{"compound": "Ta4BiS7 (tantalum bismuth sulfide)", "space_group": "C2/m, #12", "system": "pair in the close arrangement", "method": "r²SCAN", "density of states N(E) averaged over approximately E_F ± 0.4 eV [states/eV per atom]": 0.476}
{"compound": "ordered Mg0.75Zn0.25O", "space_group": "Imm2, #44", "method": "r²SCAN+D3(BJ)", "cell volume per atom [Å3/atom]": 10.9}
{"compound": "ordered Pb2Zn0.5Cd0.5SnTe4", "space_group": "I4/mmm, #139", "method": "rMS-RPBEl", "remark": "doubtful: it includes the strain energy of another functional's geometry", "formation enthalpy [eV atom⁻¹]": -0.26}
{"compound": "FeRuCoNi intermetallic", "space_group": "Fmmm, #69", "method": "BEEF-vdW", "remark": "doubtful: it includes the strain energy of another functional's geometry", "formation enthalpy [eV atom⁻¹]": 0.13}